{"compound": "unsupported 8-cation-layer HfO2 (111) slab cleaved from the monoclinic P21/c phase", "system": "lattice relaxed parallel to the surface, original as-cut areas, both faces bare", "method": "r2SCAN+rVV10", "remark": "not checked against measurements", "mean surface M–(μ_2-O) bond distance [angstrom]": 1.99, "mean Bader charge of 2-coordinate oxygen at the surface [e]": -1.26, "mean surface M–(μ_3-O) bond distance [angstrom]": 2.13, "mean Bader charge of 3-coordinate oxygen at the surface [e]": -1.33, "mean surface M–(μ_4-O) bond distance [angstrom]": 2.19, "mean Bader charge of 4-coordinate oxygen at the surface [e]": -1.34}
{"compound": "pair of neutral V and Ni atoms in vacuum", "system": "classical trajectories on the repulsive branch of the lowest potential curve found, at the stated c.m. energy", "method": "scalar-relativistic CCSD(T)", "remark": "not checked against measurements; less sure, as one determinant describes the pair poorly", "diffusion cross section at 100 eV [Å²]": 3.00, "diffusion cross section at 300 eV [Å²]": 1.87, "diffusion cross section at 1000 eV [Å²]": 1.01, "diffusion cross section at 3000 eV [Å²]": 0.531}
{"compound": "gaseous Ga(Me-amd)", "system": "name: (N,N'-dimethylacetamidinato)gallium", "method": "PBE0-D3(BJ)//ωB97X-D3(BJ)", "remark": "not checked against measurements", "vertical ionization energy [eV]": 7.41, "adiabatic ionisation energy [eV]": 7.20}
{"compound": "aluminum nitride (AlN)", "system": "tungsten in an interstitial position", "method": "hybrid DFT (HSE06)", "remark": "the guest may have taken a host atom's site", "shortest W–N bond length, q = +5 [angstrom]": 1.82, "shortest W–N bond length, q = +4 [angstrom]": 1.92}
{"compound": "gaseous CoOBr2", "system": "name: dibromooxocobalt", "method": "binary-encounter-Bethe (BEB) theory on Hartree-Fock orbitals with an ωB97M-V threshold", "remark": "not checked against measurements; its ionization threshold is unsure; Hartree-Fock's electronic state may differ from DFT's", "electron-impact total ionization cross section (TICS) at 12 eV [Å²]": 0.105, "electron-impact total ionization cross section (TICS) at 15 eV [Å²]": 1.58, "electron-impact total ionization cross section (TICS) at 20 eV [Å²]": 4.20, "electron-impact total ionization cross section (TICS) at 30 eV [Å²]": 7.55, "electron-impact total ionization cross section (TICS) at 50 eV [Å²]": 10.3, "electron-impact total ionization cross section (TICS) at 70 eV [Å²]": 10.8}
{"compound": "reaction Pt(MeCp)(CH3)3* → Pt(cyclo[C(CH2)CHCHCHCH])(CH3)3* + H* on Si-terminated PtSi(011) (axes b < a < c)", "method": "optB88-vdW//rev-vdW-DF2", "remark": "this method puts whole depositions too far uphill; a pose with a barely broken bond is lower", "energy change of the surface reaction, each species adsorbed on its own [eV]": -0.80}
{"compound": "Ti(N(CH3)2)4 adsorbed on Al-terminated Al3Ti(110)", "method": "detailed balance with unit sticking on rev-vdW-DF2", "remark": "this method missed its lab check on binding energies", "common logarithm of the desorption rate coefficient k_des in s⁻¹ at 200 °C": 7.8, "common logarithm of the desorption rate coefficient k_des in s⁻¹ at 300 °C": 10.5, "common logarithm of the desorption rate coefficient k_des in s⁻¹ at 400 °C": 12.3}
{"compound": "monoclinic IGZO (InGaZnO4)", "space_group": "P2/m", "system": "oxygen interstitial, ordered-cation model, N↑ − N↓ equivalent to 1 μB at q = +1 and 0 μB at q = 0", "method": "HISS", "remark": "such barriers missed their lab check, and real ones can be far lower", "ΔEb for electron capture, q = +1 (classical, from potential energy curves along the configuration coordinate) [eV]": 0.20, "Marcus barrier height for electron trapping at the defect with charge +1 [eV]": 0.27, "classical hole capture barrier at charge 0 from the configuration coordinate diagram [eV]": 0.01, "Marcus barrier for hole capture in charge state 0 [eV]": 0.02}